Calculated properties

DFT (PBEsol) predicts that Pb substituting for Ga in GaAlO3 (R-3) (1 in 8) (remark: doubtful: it includes the strain energy of another functional's geometry) has a substitution energy E$_{sub}$ of 4.6 eV.

DFT (PBEsol) predicts that the (111) face of iron (Fe) (Fm-3m) (3.9 Å film) has a DOS near E$_{F}$ (about ±0.2 eV) of 1.699 states/eV per atom, an electron spin polarization in an energy window around E$_{F}$ of 39.68 % and a max. atomic spin moment m$_{s}$ of 0.463 μ_B.

PBE+D3(BJ) predicts that MoSeTe (Pm) has a V/N of 22 A^3/atom.

MS2 predicts that an arsenic dopant on a carbon site in CSi$_{3}$ (P-4m2) (25% As) has a DOS near E$_{F}$ (about ±0.4 eV) of 0.146 states/eV per atom.

PET-OMAD-S (machine-learned potential) gives LaCu$_{2}$Sn$_{2}$(100) surface (P4/nmm) (9.0 Å film) a specific surface energy of 0.8 J/m2.

PBE+D3(BJ) gives the (010) surface of Cd3HgZnTe5 (Cm) (9.1 Å film) a CBM depth below vacuum of 3.8 eV.

DFT (PBE) gives a lead dopant on an indium site in CuPt-type InAlP$_{2}$ (1 in 7) a lattice parameter a of 4.055 angstrom, a c lattice constant of 20.08 angstrom, an average of the 4 shortest interatomic distances from the doping site of 2.691 angstrom and a relative change in mean atomic volume of 1.528 %.

r2SCAN meta-GGA predicts that Sr$_{4}$SeS$_{3}$ (Pm-3m) has a calculated band gap E$_{g}$ of 2.8 eV.